Calculated properties

Within DFT-PBE, the CrB-type NiZr (010) surface (20.0 Å thick film) is found to have a surface energy per unit area of 1.57 J m-2.

Within PET-MAD-S 1.6 (machine-learned potential), the (001) surface of Ta2VSi6 (C222) (6.5 Å film) is found to have a surface energy per unit area of 2.38 J m-2.

Within DFT (LDA), the (11-20) surface of NbAlN2 (P-3m1) (4.3 Å film) is found to have a surface energy per unit area of 2.93 J m-2.

Within PET-OMAD-S (machine-learned potential), a (110)-oriented surface of scandium aluminum nitride (ScAlN2) (#123) (15.0 Å thick film) is found to have a surface energy per unit area of 1.14 J m-2.

the Ge2Si2TaTi (100) surface (#5) (6.4 Å thick film) was studied in DFT-PBEsol, where its surface energy per unit area equals 1.96 J m-2.

the M'-O4TaY (010) surface (11.1 Å thick film) was studied in DFT-PBE, where its surface energy per unit area equals 0.58 J m-2.

Within DFT-PBE, a (010)-oriented surface of IrCu3Al5 intermetallic (#44) (13.0 Å thick film) (remark: doubtful: it includes the strain energy of another functional's geometry) is found to have a surface energy per unit area of 1.12 J m-2.

Within DFT-PBEsol, a (010)-oriented surface of indium aluminum phosphide (In2AlP3) (#44) (18.2 Å thick film) is found to have a surface energy per unit area of 0.71 J m-2.

Within DFT-r2SCAN, the wurtzite MgSe (11-20) surface (#186) (8.4 Å thick film) (remark: doubtful: it includes the strain energy of another functional's geometry) is found to have a surface energy per unit area of 0.51 J m-2.

Within SevenNet-0 (machine-learned potential), the (110) surface of Li2AgCd (F-43m) (6.9 Å film) is found to have a surface energy per unit area of 0.59 J m-2.

Within revPBE, a (100)-oriented surface of rhodium iridium oxide (RhIrO4) (#65) (6.4 Å thick film) (remark: doubtful: it includes the strain energy of another functional's geometry) is found to have a surface energy per unit area of 1.35 J m-2.

Within DFT-PBEsol, a (100)-oriented surface of indium gallium phosphide (InGa4P5) (#44) (7.9 Å thick film) (remark: doubtful: it includes the strain energy of another functional's geometry) is found to have a surface energy per unit area of 0.81 J m-2.

A (11-20)-oriented surface of titanium molybdenum nitride (TiMoN2) (#187) (5.8 Å thick film) was studied in PET-MAD-S 1.6 (machine-learned potential), where its surface energy per unit area equals 2.36 J m-2.

Within DFT-r2SCAN, a (010)-oriented surface of molybdenum phosphide (MoP2) (#36) (16.7 Å thick film) is found to have a surface energy per unit area of 1.38 J m-2.

Within PET-MAD-S 1.6 (machine-learned potential), a (10-10)-oriented surface of indium gallium sulfide (InGaS3) (#155) (3.7 Å thick film) is found to have a surface energy per unit area of 0.07 J m-2.

The (11-20) surface of TiCrC2 (R-3m) (7.3 Å film) was studied in r2SCAN+rVV10 (remark: doubtful: it includes the strain energy of another functional's geometry), where its surface energy per unit area equals 3.30 J m-2.